Simulation summary

DFT-r2SCAN run on W4V5 [P-3m1] finished: nearest neighbours (V–W) = 2.63 Å, nearest neighbours (W–W) = 2.63 Å, nearest neighbours (V–V) = 2.64 Å
DFT-r2SCAN run on InAgPdSc [F-43m] finished: mean Bader basin volume (Sc) = 11.1 Å³, mean Bader basin volume (Pd) = 22.1 Å³, mean Bader basin volume (Ag) = 20.5 Å³, mean Bader basin volume (In) = 19.2 Å³